Simulation summary

Q: What does PBEsol give for Zr2LaNaO6 in Pmn21?
A: The relative total energy (R3 phase taken as zero) is -16.27 meV per atom.